First-principles data

Formula	Symmetry	Case	Method	Remark	Result
KNaPH	P3m1	-1.5% uniaxial strain along [11-20]	hybrid DFT (HSE06)	-	computed minimum direct energy gap 2.155 eV; directional harmonic mean hole mass ⟨1/m_h*⟩⁻¹ 0.974 m_e; energy relative to the unstrained structure 0.683 meV/atom; axial stress under uniaxial loading (tensile positive) -0.573 GPa
GaCoF₆	R3̄	-	DFT (r2SCAN)	-	a 4.922 angstrom; D_calc 4.357 g/cm^3; minimum distance from Co to its nearest neighbors 1.909 angstrom; d_max from Co to its first coordination shell 1.909 angstrom
Fe₈Rh₃Mn₂Ni₃	Amm2	-	MACE-MPA-0 (machine-learned potential)	without LO-TO splitting	ω_max(Γ) 254 1/cm
UBiTe	P4/nmm	+3% biaxial strain in the (001) plane	PET-OMat-S (machine-learned potential)	-	atomic volume 31.2 Å³/atom
V₉MoW	Cm	at 3 GPa	DFT (r2SCAN)	-	electronic DOS in a window of about ±0.4 eV centered on the Fermi energy 1.300 states/eV per atom
HgBe₄SSe₄	R3m	-	PET-MAD-S 1.6 (machine-learned potential)	-	E_form -0.76 eV atom⁻¹
Mo₃RuIrPt	Amm2	at 4 GPa	PET-OMAD-S (machine-learned potential)	-	atomic volume 14.4 Å³/atom
MnFe₈Pt₃	P2/m	-	DFT (PBEsol)	not the ground state; without LO-TO splitting	ω_max(Γ) 293 1/cm
TaNb₃As₂P₂	Cm	+1.5% biaxial strain in the (001) plane	DFT (r2SCAN)	-	d_max from P to its first coordination shell 2.584 angstrom; perpendicular strain ε_⊥ along the (001) normal -1.217 %
SrAu2GeO4	I222	-3% uniaxial strain along [010], other dimensions held	hybrid DFT (HSE06)	-	computed energy gap 1.29 eV
Ga₃B₅N₇P	P3m1	-	SevenNet-0 (machine-learned potential)	-	bulk modulus 198 GPa
Y₄Pt₃Ga	Pmm2	+2% biaxial strain in the (001) plane	HISS+SOC	-	atomic volume 22.9 Å³/atom